Calculated properties

PBEsol gives FH₄Na₅ (R3̄m) (biaxially strained by +1% in the (0001) plane) a volume per atom of 13.6 Å^3/atom.
r²SCAN+D3(BJ) gives AgO₅Se₂ (C2/c) a volume per atom of 15.0 Å^3/atom.
MACE-MPA-0 (machine-learned potential) predicts that GeSi₅ (C222) (biaxially strained by +1.5% in the (001) plane) has a volume per atom of 21.2 Å^3/atom.
MACE-MPA-0 (machine-learned potential) gives As₂In₃N (P3m1) (at 2 gigapascals) a volume per atom of 23.9 Å^3/atom.